{"formula": "CsRb4CuSb2", "sg": "R-3m, no. 166", "xc": "TPSS", "remark": "doubtful: it includes the strain energy of another functional's geometry", "energy of mixing ΔE_mix (reference states: Cs5CuSb2 and Rb5CuSb2, both in space group R-3m) [meV atom⁻¹]": -6.709}